Calculated properties

Calculations on a neutral C interstitial in HfN (P63/mmc) (36-atom cell) with r2SCAN yield a maximum atomic displacement in the host lattice of 0.752 Å.